DFT results

With DFT (PBEsol), we obtain for AlBP2 (space group P-4m2) (using the GaBP2 cell parameters) a mean nearest-neighbour distance of 2.100 Å and a ⟨d⟩ from the Al site to its 4 NNs of 2.298 Å.
Calculations on Sc2GaN3 (space group P-3m1) (using the Sc2InN3 cell parameters) with DFT (PBEsol) yield a mean nearest-neighbour distance of 2.255 Å and a ⟨d⟩ from the Ga site to its 6 NNs of 2.232 Å.
With DFT (PBEsol), we obtain for ordered Ta0.4Nb0.6 (space group R-3m) (using the Ta2Mo3 cell parameters) a mean nearest-neighbour distance of 2.730 Å and a ⟨d⟩ from the Nb site to its 8 NNs of 2.748 Å.
With DFT (PBEsol), we obtain for theta-tantalum nitride (+2.25% [1-100] uniaxial strain, lateral dimensions fixed) a mean nearest-neighbour distance of 2.224 Å, a minimum distance from Ta to its nearest neighbors of 2.224 Å and a longest Ta bond length in the first coordination shell of 2.243 Å.